formula & space group & case & method & me* [m₀] \\
\hline
CsAlSe2 & C2/c & - & PBEsol+D3(BJ) & 0.26 \\
LaH2I & R-3m & - & r2SCAN+D3(BJ) & 1.86 \\
ordered Mg0.4Zn0.6S & Imm2 & uniaxial strain ∥ [010]: +0.5% & PBEsol & 0.20 \\
NaAgTlPO4 & I-4 & - & WC & 0.61 \\
Cs3TeO3F3 & R3 & - & PBEsol & 0.66 \\
Ge2SeTe & Pmn21 & +2.4% biaxial strain in the (010) plane, other dimensions held & r2SCAN+rVV10 & 0.26 \\
K5AgO2Se & P4/mmm & - & LDA & 0.49 \\
ordered In0.2Sc0.8N & I4/m & - & PBEsol & 0.55 \\